First-principles data

The reaction Mo(NMe2)3* + H2 → MoH(NMe2)2* + HNMe2 on amorphous MoO3 with 4.1 OH per nm² (a model of molybdenum's native oxide), carrying the product of O-H* + Mo(NMe2)4 → O-Mo(NMe2)3* + HNMe2 (1.46 nm² cell) was studied in rev-vdW-DF2//r2SCAN+rVV10 (remark: not checked against measurements; a spin crossing wasn't calculated; its electronic state is in doubt; one patch of a glass that a learned potential made; the precursor's own reaction is doubtful), where its TS energy relative to separated reactants equals 0.84 eV. The reaction MoO2(acac)2 → C10H13MoO6* + H* (by C-H scission; MoO2(acac)2 = bis(acetylacetonato)dioxomolybdenum) at a full inhibitor layer of (dimethylamino)trimethylsilane (bound by SiMe3(NMe2) → SiC5H14N* + ½ H2; 2.0 per nm²) on clean (110) facet of W (1.48 nm² cell) was studied in optB88-vdW//r2SCAN+rVV10 (remark: not checked against measurements), where its TS energy relative to separated reactants equals 0.15 eV, its surface reaction barrier starting from the adsorbed state equals 2.63 eV, its transition-state energy difference between the inhibited and uninhibited surfaces (inhibited − uninhibited, each at its best site) equals 5.33 eV and its energy change of reaction from isolated reactants to adsorbed products equals -0.56 eV. Within HSE06-D3(BJ)//r2SCAN+rVV10, the reaction HfCl4 → HfCl3* + Cl* at a full inhibitor layer of 1,2-ethanedithiol (bound by ethanedithiol + OH* → C2H5S2* + H2O; 3.3 per nm²), less one molecule per cell, on amorphous HfO2 with 6.7 OH per nm² (1.19 nm² cell) (remark: not checked against measurements; one patch of a glass that a learned potential made; the inhibitors move aside, over an unknown barrier; the top may be a constrained point on the way into the layer) is found to have a TS energy relative to separated reactants of -1.09 eV and a transition-state energy difference between the inhibited and uninhibited surfaces (inhibited − uninhibited, each at its best site) of 1.28 eV. The reaction Hf(NMe2)4 → C8H23HfN4* + H* (by C-H scission; Hf(NMe2)4 = tetrakis(dimethylamido)hafnium) at a full inhibitor layer of 1-hexene (bound by BuCHCH2 → C6H11* + ½ H2; 4.4 per nm²), less one molecule per cell, on clean (0001) facet of Ru (1.57 nm² cell) was studied in optB88-vdW//r2SCAN+rVV10 (remark: not checked against measurements), where its TS energy relative to separated reactants equals 0.10 eV, its surface reaction barrier starting from the adsorbed state equals 1.45 eV, its transition-state energy difference between the inhibited and uninhibited surfaces (inhibited − uninhibited, each at its best site) equals 2.82 eV and its energy change of reaction from isolated reactants to adsorbed products equals -0.49 eV. The reaction C8H17S* + H2 → OctSH + H* at a full inhibitor layer of 1-octanethiol (bound by OctSH → C8H17S* + ½ H2; 6.1 per nm²) on clean (111) facet of Cu (1.48 nm² cell) was studied in RPBE//r2SCAN+rVV10 (remark: r2SCAN+rVV10 missed its lab check on layers' densities and losses; a higher saddle may lie on the way), where its TS energy relative to separated reactants equals 1.45 eV and its largest barrier from a minimum on the path itself equals 0.63 eV. The reaction Mo(cht)(CO)3 → C10H7MoO3* + H* (by C-H scission, on the surface's metal atoms; Mo(cht)(CO)3 = tricarbonyl(cycloheptatriene)molybdenum) at a full inhibitor layer of 3-hexyne (bound by hexyne → C6H9* + ½ H2; 2.8 per nm²), less one molecule per cell, on bare TiN(100) (1.78 nm² cell) was studied in r2SCAN+rVV10 (remark: not checked against measurements; from a constrained structure, not a true saddle; other bonds change too), where its TS energy relative to separated reactants equals 0.26 eV and its transition-state energy difference between the inhibited and uninhibited surfaces (inhibited − uninhibited, each at its best site) equals 0.97 eV. Within optB88-vdW//r2SCAN+rVV10, the reaction C2H5O* + H2 → EtOH + H* at a full inhibitor layer of ethanol (bound by EtOH → C2H5O* + ½ H2; 5.4 per nm²) on clean (0001) facet of Co (1.47 nm² cell) (remark: r2SCAN+rVV10 missed its lab check on layers' densities and losses) is found to have a TS energy relative to separated reactants of 0.63 eV, an energy change of reaction from isolated reactants to adsorbed products of -0.23 eV, a net reaction energy with reactants and products at infinite separation of 0.36 eV and a desorption energy of the gaseous by-product of 0.59 eV. Within rev-vdW-DF2//r2SCAN+rVV10, the reaction N-H* + MoO2Cl2 → N-MoO2Cl* + HCl at a full inhibitor layer of octylphosphonic acid (bound by OctPO3H2 + NH2* → PC8H18O3* + NH3; 4.3 per nm²) on amorphous Si3N4 with 4.3 NH2 and 4.3 NH per nm² (1.16 nm² cell) (remark: not checked against measurements; from a constrained structure, not a true saddle; its edge-sharing tetrahedra may be unusually reactive; one patch of a glass that a learned potential made; other bonds change too; the slab has a lower form; the true top may be higher) is found to have a TS energy relative to separated reactants of 1.64 eV and a surface reaction barrier starting from the adsorbed state of 1.92 eV.